Computed values

According to r²SCAN, trigonal Rh2Cu (space group No. 164) has a rigidity modulus of 110 GPa, an E of 286 GPa, a Poisson's coefficient ν of 0.30, a D_calc of 11.3 g/cm^3, a bulk modulus (K) of 235 GPa and a universal anisotropy index A^U of 0.76. At the HSE level, orthorhombic CsLa2CuS4 (space group No. 63) shows a calculated bandgap of 1.96 eV.